## aqueous oxidation of the Si-H bond of SiH-H on an edge of a ten-atom cage cut from silicon and capped with H, as on a (100) face (a cluster model of silicon) by peracetic acid with HF, one-step oxidation mechanism, with 3 additional explicit waters, etchant as a preformed complex at 1 M
PBE0-D3(BJ)/SMD//B3LYP-D4 results
remark: this method missed its lab check; the change with temperature is unreliable
log10 of the Eyring rate per bond in s⁻¹ (80 °C, 1 mol/L of preassociated etchant): -5.0

## Al-P bond breaking by HF(aq) in AlP modeled as an AlCl2(H2O)-PH2 cluster, 3 additional explicit H₂O, etchant at 1 mol L⁻¹, path starting with binding of the new group at the metal center
DLPNO-CCSD(T)/CBS//B3LYP-D4 plus ωB97M-V/SMD solvation results
remark: this method missed its lab check; the change with temperature is unreliable; the metal has fewer neighbors than in many solids, so may react far more easily than its film; the metal may hold too few waters; ωB97M-V's barriers on metals are below measured ones
log10 of the Eyring rate per bond in s⁻¹ (80 °C, 1 mol/L of etchant): 4.4